DFT results

Task: estimate the HSE06@PBE result for Cs7RbPb2Cl12 (#155).
Answer: calculated band gap 5.3 eV

Task: estimate the GGA-PBE result for FeSi-type ruthenium monosilicide (001) (4.7 Å thick).
Answer: mean distance to the nearest neighbour 2.400 Å, distance between the film's outermost nuclei 3.035 Å and shortest distance between two atoms 2.396 Å

Q: What does DFT-LDA give for InGa2AlSb4 (#46)?
A: The energy of mixing from Ga3AlSb4 and In3AlSb4 in the Amm2 structure is 7.845 meV/atom.

Task: estimate the GGA-PBE result for a film, in (111) orientation, of diiridium phosphide (approximately 10 Å thick, with Co on the outermost Ir sites).
Answer: net magnetic moment 0.2 μB per atom